Within r²SCAN+rVV10, InAuCu2Sn8 (I4/mmm) is found to have an E_form of 0.08 eV/atom.

Within DFT (PBEsol), GaPt2Zn (I4/mmm) is found to have a density of states within about 0.2 eV of the Fermi energy of 0.220 states/eV per atom, an average vF of 10.88 10⁵ m/s, an orientationally averaged unscreened plasma frequency of 7.297 eV, a ħω_p,ab of 5.976 eV, a free-carrier plasma energy in the c direction of 9.398 eV and a directionally averaged resistivity–mean free path product of 11.07 10⁻¹⁶ Ω m².

Pb4SSe2Te (C2/m) was studied in DFT (r2SCAN), where its lattice parameter a equals 14.59 Å, its lattice parameter b equals 4.395 Å, its cell parameter along the c axis equals 7.595 Å, its mass density equals 7.934 g/cc, its average nearest-neighbor distance equals 3.071 Å and its conventional unit cell angle β equals 99.84 °.

Within r²SCAN+D3(BJ), Sn2HfS4Se2 (P-3m1) is found to have a direction-averaged hole mass mh (harmonic mean) of 0.513 m_e.

Within r²SCAN+SOC, Rh2AgCu3 (P4/mmm) is found to have a density of states within about 0.2 eV of the Fermi energy of 0.820 states/eV per atom, a largest single-site spin moment (m_max) of 0.690 μB and a maximum absolute site-resolved orbital moment m_orb of 0.059 μB.

Within DFT (r2SCAN), InCrBi2O6 (R3) (remark: without LO-TO splitting) is found to have a highest optical phonon frequency at Γ of 662 cm-1.

PGaO2S (P4mm) was studied in rVV10, where its E_form equals -0.92 eV/atom.

PbSrO2 (P4mm) was studied in r²SCAN+rVV10, where its V/N equals 17.5 Å^3/atom.

Zn2BaO3 (Immm) was studied in r²SCAN+D3(BJ)-ATM, where its mean high-frequency relative permittivity equals 4.363 and its polarization-averaged long-wavelength refractive index equals 2.089.

InCaCl3 (Cmcm) was studied in DFT (PBEsol), where its E_form equals -1.81 eV/atom.

Within hybrid DFT (HSE06), Ca4AsSbO (I4mm) is found to have a calculated bandgap energy of 1.83 eV.

Within MACE-MPA-0 (machine-learned potential), PtAg5 (Pmmm) is found to have a bulk elastic modulus of 100 GPa.

Within DFT (r2SCAN), InAl3P2As2 (P3m1) (remark: without LO-TO splitting) is found to have a highest optical phonon frequency at Γ of 439 cm-1.

InAl3N3P (Amm2) (on the lattice of GaAl3N3P) was studied in DFT (LDA), where its density of states within about 0.2 eV of the Fermi energy equals 0.094 states/eV per atom.

Within DFT (PBEsol), Cu2Ag2Al (I4/mmm) is found to have an out-of-plane (c-axis) ρλ product of 12.59 10⁻¹⁶ Ω m².

C40 CrSi2 (P6222) (-1.5% biaxial strain in the (0001) plane) was studied in DFT (r2SCAN), where its calculated bandgap energy equals 0.62 eV. Experiment gives unstrained CrSi2 (C40, P6222) a band gap of 0.35 eV (single crystal).

GaSr2O3H (I4mm) was studied in r²SCAN+D3(BJ) (remark: doubtful: it includes the strain energy of another functional's geometry), where its E_form equals -2.30 eV/atom.

Within DFT (r2SCAN), Co2LaBGe (I4mm) is found to have a lattice parameter a of 3.725 Å, a cell parameter along the c axis of 11.00 Å, a mass density of 7.400 g/cc, an average nearest-neighbor distance of 2.272 Å and an average distance between Ge and its 4 nearest neighbours of 2.303 Å.

CuCo (Pm-3m) was studied in DFT (r2SCAN), where its V/N equals 11.1 Å^3/atom.

HgMn2MgTe4 (Pm) was studied in PBEsol+SOC (remark: not the ground state), where its magnetic moment equals 1.25 μ_B/atom.

Within DFT (PBEsol), ordered Sc0.8Ga0.2N (Immm) is found to have a transverse acoustic velocity vT in polycrystalline form of 5.411 km s⁻¹ and a ΘD (elastic) of 804.7 K.

GaKO2 (I-42d) was studied in DFT (r2SCAN), where its conduction-band effective mass equals 0.39 m_e.

Within DFT (r2SCAN), CuCs5O2Te (P4/mmm) is found to have a lattice parameter a of 5.973 Å, a cell parameter along the c axis of 9.538 Å, a mass density of 4.332 g/cc and an average nearest-neighbor distance of 2.705 Å.

CuZn2Fe (P4/mmm) was studied in DFT (PBEsol), where its magnetic moment equals 0.50 μ_B/atom.

Within DFT (r2SCAN), Ag2La2Mg2Si3Ge (C2) is found to have a density of states within about 0.2 eV of the Fermi energy of 0.402 states/eV per atom.

Within DFT (r2SCAN), ZnCdSn2P3Sb (P1) (on the lattice of MgZnSn2P3Sb) is found to have an average nearest-neighbor distance of 2.475 Å and an average distance from the Cd site to its 4 nearest neighbors of 2.616 Å.

Within DFT (PBEsol), Sr2Ca2SbBiO (I4mm) (+2% uniaxial strain along [001], other dimensions held) (remark: doubtful) is found to have a static dielectric constant ε0 of 23.3.

Cu2SrSiS3Se (P1) (+1.6% biaxial strain in the (001) plane, other dimensions held) was studied in r²SCAN+D4, where its mean high-frequency relative permittivity equals 5.866 and its polarization-averaged long-wavelength refractive index equals 2.422.

YCu4Zn2 (I4/mmm) was studied in SevenNet-0 (machine-learned potential), where its V/N equals 15.1 Å^3/atom.

Pd5FeV2 (I4/mmm) (on the lattice of Co2FePd5) was studied in DFT (r2SCAN), where its magnetic moment equals 0.51 μ_B/atom.

Within hybrid DFT (HSE06), BiPtEr (F-43m) is found to have a magnetic moment of 1.00 μ_B/atom.

Within SCAN, Nb2Ta3CN4 (P-6m2) is found to have an E_form of -1.11 eV/atom.